DFT-r2SCAN gives Ni3Sn-type Mg3Cd a width of the hyperbolic frequency range of 0.00 eV and a ⟨ε2^inter⟩ (800–2500 nm) of 77.

DFT-r2SCAN gives NaPF6·H2O (Pnna) a calculated density of 2.50 g/cm^3. As measured, NaPF6(H2O) (phase not stated) has a density of 2.369 g/cm³ (292 K).

r2SCAN+U shifted to the HSE06 gap gives U2I6Br (P1) a static index of refraction (electronic only) of 2.23, an optical dielectric constant of 4.95, an index of refraction at 589 nm of 2.02, an optical birefringence (λ → ∞) of 0.707, a Δn(589 nm) of 0.091 and a photon energy at which the direct absorption coefficient reaches 1 μm⁻¹ of 0.74 eV.

r2SCAN+rVV10 gives La4BiTe3 (Cmmm) an enthalpy of formation of -1.72 eV per atom.

DFT-HSE06 gives Ba2ScGeO6 (Fm-3m) a calculated energy gap of 0.00 eV.

DFT-r2SCAN predicts that Mg2NiIr3Si4 (No. 115) has a L* (CIELAB colour) of 81, a color coordinate a* of -2, a CIELAB b* of 0.00 and a chroma (C*ab) of 2.

DFT-r2SCAN predicts that BaAgAu (No. 187) has a calculated energy gap including spin-orbit interaction of 0.00 eV.

r2SCAN+rVV10 gives Rb5KBr6 (No. 12) a ⟨V_Bader⟩(Rb) of 29.5 Å^3, a ⟨V_Bader⟩(K) of 22.9 Å^3 and a ⟨V_Bader⟩(Br) of 48.9 Å^3.

DFT-r2SCAN predicts that KCrAlH6 (No. 187) has a distance between the nearest chromium and hydrogen atoms of 1.68 Å, a distance between the nearest aluminum and hydrogen atoms of 1.81 Å and a distance between the nearest potassium and hydrogen atoms of 2.77 Å.

DFT-r2SCAN gives GdAl2 (No. 227) a reflectance (λ = 450 nm) of 55 %, a reflectance (λ = 550 nm) of 56 %, a reflectance (λ = 633 nm) of 59 % and a reflectance (λ = 650 nm) of 60 %.

r2SCAN+rVV10 predicts that CsBi2Cl7 (Cmmm) has a band center ε_3p − E_VBM of occupied Cl states of -1.91 eV.

DFT-r2SCAN gives LuGaTeO6 (No. 149) an average Lu Bader charge of 2.33 e, an average Ga Bader charge of 2.02 e, an average Te Bader charge of 3.46 e and an average O Bader charge of -1.30 e.

DFT-r2SCAN predicts that Fe5SiC (No. 36) has a Vzz(Si) of 2.33 ×10²¹ V/m² and an EFG asymmetry parameter η at the Si site of 0.96.

DFT-r2SCAN predicts that V6FeSn (No. 200) has a relative change in magnetic moment per unit volumetric strain, (dM/M)/(dV/V) of 3.74 and a K of 166 GPa.

DFT-r2SCAN predicts that Li4CuTaO6 (C2) has an enthalpy of formation of -2.20 eV per atom.

DFT-r2SCAN gives Sr2CoRuO6 (No. 12) an average cobalt spin moment with its induced spin polarisation included of 3.71 μ_B and an average ruthenium spin moment with its induced spin polarisation included of 2.69 μ_B.

DFT-r2SCAN gives Ba3ScPu2O9 (No. 164) an enthalpy of formation of -3.34 eV per atom.

DFT-r2SCAN gives V2RuGa (No. 71) a ⟨V_Bader⟩(V) of 11.1 Å^3, a ⟨V_Bader⟩(Ru) of 18.1 Å^3 and a ⟨V_Bader⟩(Ga) of 13.5 Å^3.

DFT-r2SCAN gives Y2CoAuAl4 (No. 38) a bare conduction-electron plasma energy Ep of 3.61 eV, a lowest principal unscreened plasma frequency of 2.48 eV, a lowest plasmon energy ħω_pl of 14.90 eV, a solar absorptivity of the opaque material of 45 %, a visible light transmittance of a 10 nm film of 23 % and a width of the hyperbolic frequency range of 0.00 eV.

r2SCAN+rVV10 gives Mg(NH3)2I2 (No. 12) a K/G of 1.87, a speed of longitudinal sound waves of 3.00 km s⁻¹, a sound velocity vT (shear mode) of 1.68 km s⁻¹, an average speed of sound of 1.87 km s⁻¹, a Debye temp. of 225 K and a κL,min of 0.58 W/m-K.

DFT-r2SCAN predicts that HfSb2 (Pnnm) has a plasma frequency of 1.59 eV, a root-mean-square Fermi velocity of 3.86 ×10⁵ m/s, a λ × ρ0 of 83.3 ×10⁻¹⁶ Ω m², an ωp,min of 1.20 eV, a largest principal plasma frequency of 1.89 eV and a ρ × λ (best axis) of 62.9 ×10⁻¹⁶ Ω m².

r2SCAN+rVV10 gives C8H16LiNO (No. 2) a C 2p electron count per atom (filled states) of 2.9, a band center ε_2p − E_VBM of occupied C states of -6.31 eV, an O 2p electron count per atom (filled states) of 4.2, a band center ε_2p − E_VBM of occupied O states of -6.14 eV, a N 2p electron count per atom (filled states) of 3.2 and a band center ε_2p − E_VBM of occupied N states of -5.41 eV.

DFT-r2SCAN predicts that pentamagnesium digallide (Mg5Ga2) (No. 72) has a C11 of 94.5 GPa, a C12 of 28.8 GPa, a C13 of 34.5 GPa, a C22 of 87.7 GPa, a C23 of 30.5 GPa and a C33 of 79.5 GPa.

DFT-r2SCAN predicts that YAuSi (No. 187) has a bare conduction-electron plasma energy Ep of 4.56 eV, a lowest principal unscreened plasma frequency of 4.42 eV, a lowest plasmon energy ħω_pl of 14.17 eV, a Q_LSP (−ε′/ε″) at 633 nm of 0.54, a solar absorptivity of the opaque material of 49 % and a visible light transmittance of a 10 nm film of 52 %.